Computed values

HSE06 hybrid DFT predicts that Tl2ZrCl4Br2 (C2/m) has a lattice constant a of 13.29 Å, a lattice constant b of 7.251 Å and a lattice constant c of 7.607 Å.

r2SCAN meta-GGA predicts that GaAlAsSb (R3m) has a lattice constant a of 4.186 Å, a lattice constant c of 41.03 Å, a density of 4.694 g/cm³, a mean distance to the nearest neighbour of 2.524 Å and a shortest distance between two atoms of 2.461 Å.

r2SCAN+D3(BJ) predicts that monoclinic Hf3TaS2Se6 (P2/m, #10) has a lattice constant a of 8.804 Å, a lattice constant b of 3.642 Å, a lattice constant c of 8.841 Å, a density of 7.350 g/cm³, a mean distance to the nearest neighbour of 2.582 Å and a β of the conventional cell of 91.59 °.

r2SCAN meta-GGA predicts that tetragonal ordered Sr0.5Ca0.5Ag (P4/mmm, #123) has a lattice constant a of 3.806 Å, a lattice constant c of 7.521 Å, a density of 5.234 g/cm³, a mean distance to the nearest neighbour of 3.225 Å and a shortest distance between two atoms of 3.161 Å.

r2SCAN meta-GGA predicts that the O(N) defect in hexagonal Ca3N (P6_3/mcm, #193) (1 in every 6 substituted) has a lattice constant a of 6.573 Å, a lattice constant c of 6.236 Å, a mean distance from the doped site to its 6 nearest neighbours of 2.426 Å and a change in volume per atom of -1.213 %.

r2SCAN meta-GGA gives cubic Ba2ZrRhO6 (Fm-3m, #225) a lattice constant a of 8.188 Å.

r2SCAN meta-GGA gives the Cu(Si) defect in wurtzite SiC (1 in every 36 substituted) a lattice constant a of 3.080 Å, a lattice constant c of 5.056 Å, a mean distance from the doped site to its 4 nearest neighbours of 2.004 Å and a change in volume per atom of 0.452 %.

r2SCAN meta-GGA gives Cs2NbBr2I4 (I4/mmm) a lattice constant a of 8.233 Å and a lattice constant c of 11.08 Å.

r2SCAN meta-GGA predicts that Hf2ZrTi3N6 (Cm) has a lattice constant a of 13.62 Å, a lattice constant b of 3.125 Å, a lattice constant c of 6.240 Å and a β of the conventional cell of 103.2 °.

r2SCAN meta-GGA predicts that hexagonal Mg2Ni3As (P6_3/mmc, #194) has a lattice constant a of 4.976 Å and a lattice constant c of 7.483 Å.

r2SCAN meta-GGA gives B5N3As2 (Cm) a lattice constant a of 9.544 Å, a lattice constant b of 2.905 Å and a lattice constant c of 7.157 Å.

r2SCAN meta-GGA predicts that As substituting for Si in Ge11Si (Pm) (1 in 4) has a lattice constant a of 6.965 Å, a lattice constant b of 4.009 Å, a lattice constant c of 9.824 Å, a mean distance from the doped site to its 4 nearest neighbours of 2.514 Å and a change in volume per atom of 1.393 %.

r2SCAN meta-GGA gives rhombohedral Ca2LaRuO6 (R-3, #148) a lattice constant a of 5.920 Å and a lattice constant c of 13.90 Å.

r2SCAN meta-GGA gives Ir substituting for Ca in CaSnO3 (R-3) (1 in 8) a lattice constant a of 5.495 Å, a lattice constant c of 15.16 Å, a mean distance from the doped site to its 6 nearest neighbours of 2.197 Å and a change in volume per atom of -1.214 %.

r2SCAN meta-GGA predicts that trigonal Pb3Zr2TiO9 (P3m1, #156) has a lattice constant a of 5.787 Å and a lattice constant c of 7.202 Å.

r2SCAN meta-GGA gives the Si(C) defect in Zr3AlC2 MAX phase (1 in every 16 substituted) a lattice constant a of 3.363 Å, a lattice constant c of 19.97 Å, a mean distance from the doped site to its 6 nearest neighbours of 2.490 Å and a change in volume per atom of 1.845 %.

r2SCAN meta-GGA gives the Sc(Sb) defect in rhombohedral Sb (R-3m, #166) (1.85% Sc substitution) a lattice constant a of 4.331 Å, a lattice constant c of 11.55 Å, a mean distance from the doped site to its 6 nearest neighbours of 3.037 Å and a change in volume per atom of -1.034 %.

r2SCAN meta-GGA gives the C(Sb) defect (site 1 of 2) in trigonal B3Sb2As (P3m1, #156) (25% C substitution) a lattice constant a of 3.557 Å, a lattice constant c of 8.549 Å, a mean distance from the doped site to its 4 nearest neighbours of 2.040 Å and a change in volume per atom of -9.921 %.

DFT (PBEsol) gives LiPoSeS (F222) (remark: doubtful: the k-mesh, or the interpolation on it, may be too coarse) a lattice constant a of 8.133 Å and a lattice constant b of 8.164 Å.

r2SCAN+D3(BJ) gives the C(N) defect (site 1 of 3) in monoclinic N5S5Cl (C2/c, #15) (1 in every 20 substituted) a lattice constant a of 7.972 Å, a lattice constant b of 14.21 Å, a lattice constant c of 7.184 Å, a mean distance from the doped site to its 2 nearest neighbours of 1.620 Å and a change in volume per atom of 0.421 %.

r2SCAN meta-GGA predicts that Si substituting for Ge in Co6BGe2 (P-62m) (1 in 6) has a lattice constant a of 6.305 Å, a lattice constant c of 2.755 Å, a mean distance from the doped site to its 11 nearest neighbours of 2.442 Å and a change in volume per atom of -0.990 %.

r2SCAN meta-GGA predicts that the Co(Pt) defect in tetragonal MgTiIrPt (I-4m2, #119) (1 in every 8 substituted) has a lattice constant a of 4.176 Å, a lattice constant c of 6.820 Å, a mean distance from the doped site to its 12 nearest neighbours of 2.744 Å and a change in volume per atom of -0.935 %.

HSE06 hybrid DFT gives tetragonal YBiO2F2 (P-4m2, #115) a lattice constant a of 3.885 Å and a lattice constant c of 5.571 Å.

r2SCAN meta-GGA predicts that tetragonal TaPd (P4/nmm, #129) has a lattice constant a of 3.288 Å and a lattice constant c of 6.065 Å.